cubic NiCo3 (Pm-3m), fixed MoCo3 cell by WC -> density of states within about 0.2 eV of the Fermi level 1.153 states/eV per atom, mean Fermi velocity 3.038 10⁵ m/s, spin polarisation near the Fermi level -73.69 %, largest spin moment on one atom 1.759 μB
tetragonal TiWRu6 (P4/mmm) by DFT-LDA -> density of states within about 0.2 eV of the Fermi level 1.168 states/eV per atom